DFT results

When Si(Te) in stannite-type Cu2HgSnTe4 (on 1 of 16 sublattice sites) is calculated with r2SCAN, the average distance from the dopant site to its 4 nearest neighbors is 2.431 Å and the lattice volume change on a per-atom basis is -2.007 %.

When As(Cu) in wurtz-stannite Cu2HgS4Si (on 1 of 8 sublattice sites) is calculated with r2SCAN (remark: doubtful: the cells may differ in a second way, such as a distortion that only some of them made, so their differences needn't come from the stated change), the average distance from the dopant site to its 4 nearest neighbors is 2.534 Å.

We ran r2SCAN+D3(BJ) on P(N) in AgH4NS4W in I-4, tetragonal (on 1 of 4 sublattice sites) and found that its average distance from the dopant site to its 4 nearest neighbors is 1.395 Å and its lattice volume change on a per-atom basis is 1.277 %.

We ran r2SCAN on Br substituting for C in Sc4C3 in I-43d (1 in 12) and found that its average distance from the dopant site to its 4 nearest neighbors is 2.606 Å and its lattice volume change on a per-atom basis is 4.953 %.

When Ag(Mo) in scheelite-type BaMoO4 in I4_1/a, tetragonal (on 1 of 4 sublattice sites) is calculated with HSE06, the average distance from the dopant site to its 4 nearest neighbors is 1.939 Å and the lattice volume change on a per-atom basis is 1.029 %.

When B(O) in anti-ThCr2Si2-type BiLa2O2 (on 1 of 10 sublattice sites) is calculated with r2SCAN (remark: doubtful: a label or description may not fit the structure that was computed), the average distance from the dopant site to its 4 nearest neighbors is 2.526 Å.

When Sn(In) (site 1 of 2) in Ga2In3P2Sb3 in C2, monoclinic (on 1 of 9 sublattice sites) is calculated with r2SCAN (remark: doubtful: the k-mesh, or the interpolation on it, may be too coarse), the average distance from the dopant site to its 4 nearest neighbors is 2.745 Å.

We ran r2SCAN on In substituting for Zn in Cu2ZnSiSe2Te2 in C2 (16.7% In) (remark: doubtful: the k-mesh, or the interpolation on it, may be too coarse) and found that its average distance from the dopant site to its 4 nearest neighbors is 2.791 Å.

When Mn(Ag) in Ag3AsO4 in P-43n, cubic (on 1 of 12 sublattice sites) is calculated with r2SCAN, the average distance from the dopant site to its 4 nearest neighbors is 2.067 Å and the lattice volume change on a per-atom basis is -0.205 %.

When Cl(S) in Cu2O2S2Sr2Zn in I4/mmm, tetragonal (x_Cl = 10%) is calculated with r2SCAN, the average distance from the dopant site to its 4 nearest neighbors is 2.997 Å and the lattice volume change on a per-atom basis is 4.837 %.

When Hg(B) in B2BaO7Sb2 in R32, rhombohedral (on 1 of 6 sublattice sites) is calculated with r2SCAN, the average distance from the dopant site to its 4 nearest neighbors is 2.285 Å and the lattice volume change on a per-atom basis is 4.690 %.

We ran HSE06 on Sb(Li) in α-Li2O (on 1 of 16 sublattice sites) and found that its average distance from the dopant site to its 4 nearest neighbors is 2.305 Å and its lattice volume change on a per-atom basis is 18.54 %.

We ran r2SCAN on Br(Se) (site 2 of 2) in Ag2HgSe3SiTe in Cm, monoclinic (on 1 of 12 sublattice sites) (remark: doubtful: a label or description may not fit the structure that was computed) and found that its average distance from the dopant site to its 4 nearest neighbors is 3.094 Å.

We ran r2SCAN on Sb(Te) (next to 2 Cd and 2 Zn) in CdSTe3Zn3 in Pmm2, orthorhombic (on 1 of 12 sublattice sites) (remark: doubtful: the k-mesh, or the interpolation on it, may be too coarse) and found that its average distance from the dopant site to its 4 nearest neighbors is 2.696 Å.

We ran r2SCAN+D3(BJ) on Mg(Cu) (site 1 of 2) in Cu2O4SnZn in Pmm2, orthorhombic (on 1 of 8 sublattice sites) and found that its average distance from the dopant site to its 4 nearest neighbors is 2.000 Å.

When Pb substituting for Au in Au3NbTe4 in P-43m (1 in 12) is calculated with r2SCAN, the average distance from the dopant site to its 4 nearest neighbors is 3.054 Å and the lattice volume change on a per-atom basis is 6.408 %.

When Ni(B) in BC4CuN4 in P-43m, cubic (on 1 of 4 sublattice sites) is calculated with PBEsol, the average distance from the dopant site to its 4 nearest neighbors is 1.808 Å and the lattice volume change on a per-atom basis is 0.635 %.

When P(O) (next to 4 Sc) in O2Sc in C2/m, monoclinic (on 1 of 16 sublattice sites) is calculated with HSE06, the average distance from the dopant site to its 4 nearest neighbors is 2.408 Å and the lattice volume change on a per-atom basis is 7.093 %.

We ran r2SCAN on Ge(Bi) (site 2 of 2) in Bi2CsRbS4 in C2, monoclinic (x_Ge = 25%) and found that its average distance from the dopant site to its 4 nearest neighbors is 2.234 Å and its lattice volume change on a per-atom basis is -4.671 %.

When O(S) (site 4 of 4) in MnS4Y2 in Cmc2_1, orthorhombic (on 1 of 16 sublattice sites) is calculated with r2SCAN (remark: not the ground state; doubtful: the result may have an error that comes from the set-up or the analysis), the average distance from the dopant site to its 4 nearest neighbors is 2.432 Å.

When Sr(Cd) in stannite CdCu2SnTe4 (on 1 of 4 sublattice sites) is calculated with HSE06, the average distance from the dopant site to its 4 nearest neighbors is 3.130 Å and the lattice volume change on a per-atom basis is 2.572 %.